Calculated properties

* monoclinic V2Mo5 [No. 12], (001) slab, 20.4 Å thick film: DFT-r2SCAN density of states N(E) averaged over approximately E_F ± 0.2 eV 0.604 states/eV per atom
* tetragonal Ba5Ca [No. 123], (110) slab, 10.3 Å thick film: DFT-PBEsol density of states N(E) averaged over approximately E_F ± 0.2 eV 1.452 states/eV per atom
* monoclinic RhNiCu2 [No. 12]: DFT-PBEsol density of states N(E) averaged over approximately E_F ± 0.2 eV 1.246 states/eV per atom, mean carrier speed at the Fermi energy 2.625 10⁵ m/s, G_Hill 81.10 GPa, Young's modulus (Voigt–Reuss–Hill average) 215.9 GPa, VRH Poisson's ratio 0.331, longitudinal sound velocity v_l (polycrystalline) 5.604 km/s
* monoclinic Mg6InGa5 [No. 12], (010) slab, 6.4 Å thick film: DFT-r2SCAN density of states N(E) averaged over approximately E_F ± 0.2 eV 0.452 states/eV per atom
* Ta2MoCrN4 [P-6m2], (11-20) surface, 4.2 Å film: r²SCAN+rVV10 density of states N(E) averaged over approximately E_F ± 0.2 eV 0.558 states/eV per atom
* orthorhombic V11Co [No. 71], (001) slab, 12.3 Å thick film: DFT (LDA) density of states N(E) averaged over approximately E_F ± 0.2 eV 1.365 states/eV per atom
* RhNi4Al5 [P4/mmm], (110) surface, 4.1 Å film: r²SCAN+rVV10 density of states N(E) averaged over approximately E_F ± 0.2 eV 0.676 states/eV per atom
* LaZrTe3 [C2/m], (100) surface, 12.6 Å film: HSE12s density of states N(E) averaged over approximately E_F ± 0.2 eV 0.569 states/eV per atom
* tetragonal TiNiAg [No. 107], (110) slab, 11.2 Å thick film: DFT-r2SCAN density of states N(E) averaged over approximately E_F ± 0.2 eV 0.573 states/eV per atom
* hexagonal CoWP2 [No. 194]: DFT-HSE06 (remark: doubtful) density of states N(E) averaged over approximately E_F ± 0.2 eV 0.330 states/eV per atom
* rhombohedral IrRh2In4 [No. 166], (10-11) slab, 3.8 Å thick film: optB88-vdW density of states N(E) averaged over approximately E_F ± 0.2 eV 0.664 states/eV per atom
* tetragonal Rh3BSn [No. 140], (100) slab, 8.6 Å thick film: DFT-r2SCAN density of states N(E) averaged over approximately E_F ± 0.2 eV 0.438 states/eV per atom
* Nb2NiGe2 [C2/m]: DFT-PBEsol density of states N(E) averaged over approximately E_F ± 0.2 eV 0.308 states/eV per atom, G_Hill 86.38 GPa, Young's modulus (Voigt–Reuss–Hill average) 225.9 GPa, VRH Poisson's ratio 0.308, longitudinal sound velocity v_l (polycrystalline) 5.981 km/s, speed of sound (shear waves, polycrystal) 3.152 km/s
* NiFe2Se4, (001) thin film, thickness of about 10 Å, with substitution of the outermost Se by S: DFT-PBEsol density of states N(E) averaged over approximately E_F ± 0.2 eV 0.904 states/eV per atom, spin polarization ratio near the Fermi energy -10.92 %, maximum site-projected spin moment 1.908 μB
* tetragonal WNi3Zn2 [No. 123]: DFT-PBEsol density of states N(E) averaged over approximately E_F ± 0.2 eV 0.558 states/eV per atom, G_Hill 91.62 GPa, Young's modulus (Voigt–Reuss–Hill average) 238.4 GPa, stiffness matrix element C11 340.6 GPa, stiffness matrix element C12 123.1 GPa, stiffness matrix element C13 161.4 GPa
* ThIrBi, (110) thin film, thickness of about 7 Å, with substitution of the outermost Th by Sc: mBEEF density of states N(E) averaged over approximately E_F ± 0.2 eV 0.915 states/eV per atom
* cubic HfPdCuIn [No. 216]: DFT-PBEsol density of states N(E) averaged over approximately E_F ± 0.2 eV 0.384 states/eV per atom, mean carrier speed at the Fermi energy 5.168 10⁵ m/s, G_Hill 42.76 GPa, Young's modulus (Voigt–Reuss–Hill average) 117.2 GPa, stiffness matrix element C11 173.0 GPa, stiffness matrix element C12 140.1 GPa
* tetragonal CaMg2Cu2 [No. 139], (100) slab, 4.2 Å thick film: DFT-PBEsol (remark: doubtful) density of states N(E) averaged over approximately E_F ± 0.2 eV 0.392 states/eV per atom
* monoclinic Fe2Pt2Ni3 [No. 12], (100) slab, 4.1 Å thick film: BEEF-vdW density of states N(E) averaged over approximately E_F ± 0.2 eV 1.199 states/eV per atom, spin polarization ratio near the Fermi energy -72.59 %, maximum site-projected spin moment 3.010 μB
* rhombohedral MgAu4CuAl2 [No. 166], (10-10) slab, 5.1 Å thick film: DFT-HSE06 (remark: doubtful: the cells may differ in a second way, such as a distortion that only some of them made, so their differences needn't come from the stated change) density of states N(E) averaged over approximately E_F ± 0.2 eV 0.260 states/eV per atom
* cubic Rb3Bi, (110) slab, 12.6 Å thick film: r²SCAN+SOC density of states N(E) averaged over approximately E_F ± 0.2 eV 0.500 states/eV per atom
* Co5Pt4, (110) film, about 11 Å thick ({100} on the underlying cubic axes), with Fe for the outermost Co: DFT-HSE06 density of states N(E) averaged over approximately E_F ± 0.2 eV 0.296 states/eV per atom, spin polarization ratio near the Fermi energy -21.06 %, maximum site-projected spin moment 3.456 μB
* monoclinic ZrTiSe2Te2 [No. 10], 2D sheet, 3-layer slab: r²SCAN+SOC density of states N(E) averaged over approximately E_F ± 0.2 eV 0.229 states/eV per atom
* Ta3NbMn2, (110) thin film, ≈9-Å-thick layer, film plane {110} in the underlying cubic frame, outermost Mn exchanged for Re: vdW-DF3-opt1 density of states N(E) averaged over approximately E_F ± 0.2 eV 0.899 states/eV per atom
* monoclinic AuAg6Zn2 [No. 12]: HISS (remark: doubtful) density of states N(E) averaged over approximately E_F ± 0.2 eV 0.249 states/eV per atom
* orthorhombic Au2Al [No. 36], (010) slab, 8.8 Å thick film: GAM density of states N(E) averaged over approximately E_F ± 0.2 eV 0.299 states/eV per atom
* tetragonal YFeCrSi2 [No. 119]: DFT (LDA) density of states N(E) averaged over approximately E_F ± 0.2 eV 0.847 states/eV per atom, spin polarization ratio near the Fermi energy 38.48 %, maximum site-projected spin moment 1.534 μB
* TiMn2Ga3, (100) thin film, ~8 Å thick ({110} of the parent tetragonal lattice), outermost Ga replaced by Sn: DFT-r2SCAN (remark: doubtful) density of states N(E) averaged over approximately E_F ± 0.2 eV 0.544 states/eV per atom, spin polarization ratio near the Fermi energy 16.72 %, maximum site-projected spin moment 3.576 μB
* trigonal LaGa2Ge2 [No. 164], (11-20) slab, 8.8 Å thick film: DFT-HSE06 density of states N(E) averaged over approximately E_F ± 0.2 eV 0.410 states/eV per atom
* Ru5Ir [P-62m], (10-10) surface, 16.2 Å film: r²SCAN+SOC density of states N(E) averaged over approximately E_F ± 0.2 eV 1.152 states/eV per atom
* monoclinic iridium monosilicide [No. 14], (010) slab, 11.4 Å thick film: DFT-PBEsol density of states N(E) averaged over approximately E_F ± 0.2 eV 0.317 states/eV per atom
* orthorhombic CoNiGe2 [No. 31], (010) slab, 5.3 Å thick film: DFT-r2SCAN density of states N(E) averaged over approximately E_F ± 0.2 eV 0.947 states/eV per atom